HSE06 run on interstitial Ga near the interface of amorphous SiO2 on amorphous InGaZnO4 (model 2), 7.0 Å into the amorphous InGaZnO4 from interface 2, bonded to 4 O at charge +3 (remark: one site in one model; shallow levels aren't counted; includes a wider rearrangement of the stack; the defect moves or rebonds away from this site) finished: Fermi-level-independent charge state in the band gap of amorphous InGaZnO4 = 3 e